zinc-blende CdTe (No. 216) by r2SCAN, of the electrons alone, at long wavelengths → birefringence 0.000, index of refraction 2.736; vs measured: refractive index = 2.67 (at 2000 nm)
tetragonal GaZn3Li4 (No. 115) by DFT (r2SCAN) → theoretical bandgap 0.00 eV